Formula & Space group & System & Theory & Mean atomic volume [Å³/atom] \\
\hline
TiNbCu4 & Amm2 & -0.5% biaxial strain in the (001) plane & r²SCAN & 13.4 \\